DFT results

Q: What does CCSD(T)//PBE0-D3(BJ) give for the gas-phase reaction Al(N(CH3)2)2(CH3O) → AlH(N(CH3)2)(CH3O) + CH3NCH2 (remark: the same calculation in ωB97M-V missed its lab check on main-group barriers)?
A: The activation enthalpy at 298 K (one step) is 180.7 kJ mol⁻¹.

Task: estimate the PBE0-D3(BJ) result for the gas-phase reaction Al(CH3)2F → Al(CH2)F + CH4 (remark: the same calculation in ωB97M-V missed its lab check on main-group barriers).
Answer: activation enthalpy at 298 K (one step) 326.9 kJ mol⁻¹ and ΔS‡ at 298 K and 1 bar for one step -12 J/(mol K)

Q: What does ωB97M(2)//PBE0-D3(BJ) give for the gas-phase reaction InMe3 + NH3 → InMe2(NH2) + CH4 (remark: not checked against measurements; the barrier from the reactants' complex may be much higher)?
A: The Δ‡H (one step, 298 K, from separated reactants) is 70.9 kJ mol⁻¹.

Task: estimate the PW6B95-D3(BJ)//ωB97X-D3(BJ) result for the silylation channel of the gas-phase MoO₂Cl₂ + SiH₂Cl₂ reaction leading to MoO₂(SiHCl₂)Cl + HCl (remark: not checked against measurements).
Answer: ΔH‡ (298 K, singlet path, vs. separated reactants) 161.8 kJ mol⁻¹

Q: What does PBE0-D3(BJ) give for the gas-phase reaction Co(EtCp)2 → Co(EtCp)(CH3) + cyclo[C(CH2)CHCHCHCH] (remark: the same calculation in ωB97M-V missed its lab check on main-group barriers; the saddle lies below the separated products; a ground state's spin is unsure; a bond opens before this saddle, over an unknown barrier; the products need a change of spin)?
A: The activation enthalpy at 298 K (one step) is 252.0 kJ mol⁻¹ and the ΔS‡ at 298 K and 1 bar for one step is 9 J/(mol K).

Task: estimate the ωB97M-V//ωB97X-D3(BJ) result for the gas-phase oxidative addition IrCp(CO) + CH3OH → IrH(CH3O)Cp(CO) (remark: this method missed its lab check on activation energies; strong spin-orbit coupling is left out).
Answer: ΔH‡ (298 K, singlet path, vs. separated reactants) -36.9 kJ mol⁻¹

Q: What does CCSD(T)//PBE0-D3(BJ) give for the gas-phase reaction BCl2(OEt) → BCl2(OH) + C2H4 (remark: not checked against measurements)?
A: The enthalpy of activation at 298 K (one step) is 256.1 kJ mol⁻¹.

Task: estimate the PBE0-D3(BJ) result for the gas-phase reaction B(NEtMe)3 + H2O → B(NEtMe)2(OH) + HNEtMe (remark: not checked against measurements; the barrier from the reactants' complex may be much higher).
Answer: Δ‡H (one step, 298 K, from separated reactants) 96.6 kJ mol⁻¹ and single-step activation entropy from isolated reactants at T = 298 K, p = 1 bar -148 J/(mol K)

Task: estimate the PBE0-D3(BJ)//ωB97X-D3(BJ) result for the gas-phase reaction MoCl5 + Si(OH)(OSiH3)3 → Mo(OH)Cl4 + SiCl(OSiH3)3 (second reactant: a molecular model of a lone silanol; surface modeled: silica) (remark: not checked against measurements).
Answer: ΔH‡(298 K) relative to separated reactants on the doublet surface 34.2 kJ mol⁻¹

Task: estimate the PBE0-D3(BJ)//ωB97X-D3(BJ) result for the bimolecular gas-phase exchange WF₆ + SiH₂Cl₂ → WHF₅ + SiHCl₂F (remark: not checked against measurements).
Answer: ΔH‡ (298 K, singlet path, vs. separated reactants) 98.9 kJ mol⁻¹

Task: estimate the PBE0-D3(BJ)//ωB97X-D3(BJ) result for the gas-phase addition VOCl3 + HCl → V(OH)Cl4 (remark: not checked against measurements).
Answer: ΔH‡ (298 K, singlet path, vs. separated reactants) 97.1 kJ mol⁻¹

Task: estimate the r²SCAN+rVV10//PBE0-D3(BJ) result for the gas-phase reaction SiI3OCH(CH2N(CH3)2)(CH3) → CH3N(CH3)CH2CHCH2 + SiI3OH (remark: the same calculation in ωB97M-V missed its lab check on main-group barriers).
Answer: activation enthalpy at 298 K (one step) 196.2 kJ mol⁻¹

Task: estimate the PBE0-D3(BJ) result for the gas-phase reaction Ga(NEt2)3 + H2O → Ga(NEt2)2(OH) + HNEt2 (remark: not checked against measurements; the saddle lies below the separated products; the reactants first form a complex; the barrier from the reactants' complex may be much higher).
Answer: Δ‡H (one step, 298 K, from separated reactants) -31.7 kJ mol⁻¹ and single-step activation entropy from isolated reactants at T = 298 K, p = 1 bar -167 J/(mol K)

Q: What does ωB97M-V//ωB97X-D3(BJ) give for the gas-phase protolysis SiH(CH3)3 + CH3OH → SiH(CH3)2(OCH3) + CH4 (remark: this method missed its lab check on activation energies)?
A: The ΔH‡ (298 K, singlet path, vs. separated reactants) is 170.7 kJ mol⁻¹.

Task: estimate the PW6B95-D3(BJ)//ωB97X-D3(BJ) result for the gas-phase reaction Hf(CH3O)(MeCp)2(CH3) + Si(OH)(NH2)3 → Hf(OSi(NH2)3)(CH3O)(MeCp)2 + CH4 (second reactant: a molecular model of a silanol on nitride; surface modeled: silicon nitride) (remark: not checked against measurements).
Answer: ΔH‡ (298 K, singlet path, vs. separated reactants) 17.3 kJ mol⁻¹

Q: What does PBE0-D3(BJ)//ωB97X-D3(BJ) give for Ir(CH₂CHCH₂)(CO)₃ + Si₂H₆ → Ir(CH₂CHCH₂)(SiH₃)₂(CO)₃ (gas phase, oxidative addition) (remark: the same calculation in ωB97M-V missed its lab check on activation energies; part of the path wasn't followed, so the barrier may be higher)?
A: The ΔH‡ (298 K, singlet path, vs. separated reactants) is 59.5 kJ mol⁻¹.

Task: estimate the ωB97M-V//ωB97X-D3(BJ) result for the gas-phase protolysis Rh(C2H4)2(acac) + HCl → Rh(C2H4)2Cl + Hacac (Hacac: acetylacetone (enol), acac: acetylacetonate) (remark: this method missed its lab check on activation energies; the saddle lies below the separated products).
Answer: ΔH‡ (298 K, singlet path, vs. separated reactants) 22.5 kJ mol⁻¹

Q: What does ωB97M-V//PBE0-D3(BJ) give for the gas-phase reaction Hf(OEt)4 + H2O → Hf(OH)(OEt)3 + EtOH (remark: not checked against measurements; the saddle lies below the separated products; the reactants first form a complex; the barrier from the reactants' complex may be much higher)?
A: The Δ‡H (one step, 298 K, from separated reactants) is -14.1 kJ mol⁻¹, the one-step free-energy barrier at T = 298 K and p = 1 bar, measured from the isolated reactants is 38 kJ mol⁻¹, the one-step free-energy barrier at T = 500 K and p = 1 bar, measured from the isolated reactants is 74 kJ mol⁻¹ and the one-step free-energy barrier at T = 700 K and p = 1 bar, measured from the isolated reactants is 109 kJ mol⁻¹.

Q: What does PW6B95-D3(BJ)//ωB97X-D3(BJ) give for the gas-phase protolysis Ir(EtCp)(chd) + HI → Ir(chd)I + EtCpH (EtCpH: 1-ethylcyclopentadiene, chd: 1,3-cyclohexadiene) (remark: the same calculation in ωB97M-V missed its lab check on activation energies; the saddle lies below the separated products)?
A: The ΔH‡ (298 K, singlet path, vs. separated reactants) is 71.7 kJ mol⁻¹.

Task: estimate the r²SCAN-D4//PBE0-D3(BJ) result for the gas-phase reaction Hf(NEtMe)4 + NH3 → Hf(NH2)(NEtMe)3 + HNEtMe (remark: not checked against measurements; the barrier from the reactants' complex may be much higher).
Answer: Δ‡H (one step, 298 K, from separated reactants) 1.9 kJ mol⁻¹

Task: estimate the PBE0-D3(BJ) result for the gas-phase reaction Y(EtCp)3 + NH3 → Y(EtCp)2(NH2) + EtCpH (remark: not checked against measurements; the saddle lies below the separated products; the barrier from the reactants' complex may be much higher).
Answer: Δ‡H (one step, 298 K, from separated reactants) 47.5 kJ mol⁻¹ and single-step activation entropy from isolated reactants at T = 298 K, p = 1 bar -158 J/(mol K)

Task: estimate the PBE0-D3(BJ) result for the gas-phase reaction TeEt2 + NH3 → TeEt(NH2) + C2H6 (remark: not checked against measurements; the barrier from the reactants' complex may be much higher).
Answer: Δ‡H (one step, 298 K, from separated reactants) 269.5 kJ mol⁻¹ and single-step activation entropy from isolated reactants at T = 298 K, p = 1 bar -140 J/(mol K)

Q: What does ωB97M-V//PBE0-D3(BJ) give for the gas-phase reaction Al(CH3CH(CH2)CH3)2(iPr-amd) → Al(CH3CH(CH2)CH3)(iPr-amd)(CH3) + CH3CHCH2 (iPr-amd: N,N'-diisopropylacetamidinate) (remark: this method missed its lab check on main-group barriers)?
A: The activation enthalpy at 298 K (one step) is 233.1 kJ mol⁻¹.

Task: estimate the PW6B95-D3(BJ)//ωB97X-D3(BJ) result for the gas-phase reaction CH3CH2OH + cyclo[NHSiH2NHSiH2] → CH3CH2OSiH2NHSiH2NH2 (second reactant: a molecular model of a silazane ring of two Si; surface modeled: silicon nitride) (remark: not checked against measurements; a structure keeps a stray imaginary mode).
Answer: ΔH‡ (298 K, singlet path, vs. separated reactants) 32.3 kJ mol⁻¹